First-principles data

r2SCAN ΔSCF on r2SCAN+rVV10 geometries predicts that a Cl atom (in ClH2Si; bonded to Si) of reacted SiH2Cl2 (split into ClH2Si (on O) and Cl (on Al)) on hydroxylated α-Al2O3(1-102), with 4.1 terminal OH and 4.1 bridging OH per nm² (coverage 0.82 per nm²) (remark: not checked against measurements; other products may be lower) has a Cl 2p3/2 core-level shift (CLS) from the line of Cl bound to Si in gas-phase SiH<sub>2</sub>Cl<sub>2</sub> of -0.48 eV, an initial-state contribution to the chlorine 2p3/2 chemical shift from chlorine bonded to silicon in SiH<sub>2</sub>Cl<sub>2</sub> vapour of 0.69 eV and a final-state contribution to the Cl 2p3/2 core-level shift relative to Cl bonded to Si in gas-phase SiH<sub>2</sub>Cl<sub>2</sub> of -1.17 eV.

HSE06 ΔSCF on r2SCAN+rVV10 geometries gives a Cl atom (bonded to Ta, and to Si of the surface; Cl-Ta 2.85 Å, Cl-surface Si 2.08 Å) of intact adsorbed TaCl5 on clean β-Si<sub>3</sub>N<sub>4</sub>(0001) surface (coverage 0.67 per nm²) (remark: not checked against measurements; the surface is metastable, as it has a lower form; partly dissociated, with a bond stretched by over 18%) a core-level Cl 2p3/2 binding-energy shift relative to Cl bonded to Ta in gaseous TaCl<sub>5</sub>, a mean over 5 such atoms of -0.08 eV.

PBEsol ΔSCF on r2SCAN+rVV10 geometries gives a Cl atom (bonded to Cl) of intact adsorbed Cl2 on clean m-ZrO<sub>2</sub>(-111) (coverage 0.75 per nm²) (remark: not checked against measurements; at best metastable, as a reacted form is lower; less sure, as electrons probably drifted into a level that the hole pulls down) a chemical shift ΔE<sub>b</sub> of the chlorine 2p3/2 binding energy relative to chlorine bonded to chlorine in Cl<sub>2</sub> vapour of -3.02 eV.

PBEsol ΔSCF on r2SCAN+rVV10 geometries gives a Cl atom (bonded to 3 Y of the surface) of reacted HfCl4 (split into Cl3Hf (on O and Y) and Cl (on Y)) on hydroxylated bixbyite Y2O3(111), with 3.1 bridging OH per nm² (coverage 0.52 per nm²) (remark: not checked against measurements; other products may be lower) a Cl 2p3/2 core-level shift (CLS) from the line of Cl bound to Hf in gas-phase HfCl<sub>4</sub> of -4.04 eV.

r2SCAN ΔSCF on r2SCAN+rVV10 geometries predicts that a Cl atom (bonded to Ir of the surface) of reacted MoCl5 (split into Cl4Mo (on Ir and O) and Cl (on Ir)) on Ir(111) slab with a p(2×2) array of O adatoms in threefold fcc positions (¼ monolayer) (coverage 0.98 per nm²) (remark: not checked against measurements; other products may be lower) has a Cl 2p3/2 binding energy shift relative to Cl bonded to H in gas-phase HCl (work function of the adsorbate-free surface added) of -4.91 eV, a Cl 2p3/2 BE shift, initial-state part (adsorbate-free surface WF added, reference: Cl bonded to H in gas-phase HCl) of -0.39 eV and a Cl 2p3/2 BE shift due to final-state effects, referenced to Cl bound to H in HCl vapor (WF of the adsorbate-free surface added to the BE) of -4.52 eV.

HSE06 ΔSCF on r2SCAN+rVV10 geometries gives a Cl atom (in C2H6ClSi; bonded to Si, and to Hf of the surface) of reacted SiMe2Cl2 (split into C2H6ClSi (on Hf and O) and Cl (on Hf)) on hydroxylated monoclinic HfO2(-111), with 2.3 terminal OH and 2.3 bridging OH per nm² (coverage 0.76 per nm²) (remark: not checked against measurements; other products may be lower) a core-level Cl 2p3/2 binding-energy shift (relative to Cl bonded to Si in gaseous SiMe2Cl2) of -1.02 eV.

PBEsol ΔSCF on r2SCAN+rVV10 geometries gives a Cl atom (bonded to Ta, and to Si of the surface; one of 2 alike) of intact adsorbed TaCl5 on Si(100)-p(2×2) (clean, buckled dimers) (coverage 0.85 per nm²) (remark: not checked against measurements; partly dissociated, with a bond stretched by over 18%; at best metastable, as a reacted form is lower) a core-level Cl 2p3/2 binding-energy shift relative to Cl bonded to Ta in gaseous TaCl<sub>5</sub>, a mean over 5 such atoms of -1.61 eV.

PBEsol ΔSCF on r2SCAN+rVV10 geometries gives a Cl atom (bonded to 4 Cu of the surface) of reacted Si2Cl6 (split into Cl5Si2 (on Cu) and Cl (on Cu)) on bare (100)-oriented copper surface (coverage 0.99 per nm²) (remark: not checked against measurements; other products may be lower) a Cl 2p3/2 binding energy shift relative to Cl bonded to Si in gas-phase Si<sub>2</sub>Cl<sub>6</sub> (work function of the adsorbate-free surface added) of -3.01 eV.

r2SCAN ΔSCF on r2SCAN+rVV10 geometries gives a Cl atom (in Cl3Nb; bonded to Nb; accepting an H bond from O; Cl-Nb 2.34 Å; one of 2 alike) of the adsorbed product of the step O-H* + O-NbCl4* → (O)2NbCl3* + HCl (earlier: NbCl5 binds at O-H and loses Cl as HCl) on non-crystalline SiO<sub>2</sub> carrying 4.1 OH per nm² of surface (coverage 0.69 per nm²) (remark: not checked against measurements; one small patch, and a learned potential made the glass; the surface is metastable, as it has a lower form; the product may have lower forms) a core-level Cl 2p3/2 binding-energy shift relative to Cl bonded to Nb in gaseous NbCl<sub>5</sub>, a mean over 5 such atoms of -0.53 eV, an initial-state effect on the chlorine 2p3/2 binding-energy shift with respect to Cl bound to Nb in gas-phase NbCl<sub>5</sub>, an average over 5 such atoms of -0.11 eV and a core-hole screening (final-state) term of the Cl 2p3/2 shift relative to Cl bonded to Nb in gaseous NbCl<sub>5</sub>, a 5-atom average of -0.42 eV.

PBEsol ΔSCF on r2SCAN+rVV10 geometries predicts that a Cl atom (in Cl2HSi; bonded to Si, and to Ti of the surface; one of 2 alike) of reacted SiHCl3 (split into Cl2HSi (on O and Ti) and Cl (on Ti)) on bare, unpassivated (101) surface of the anatase polymorph of TiO<sub>2</sub> (coverage 0.86 per nm²) (remark: not checked against measurements; other products may be lower) has a Cl 2p3/2 core-level shift (CLS) from the line of Cl bound to Si in gas-phase SiHCl<sub>3</sub> of -1.12 eV.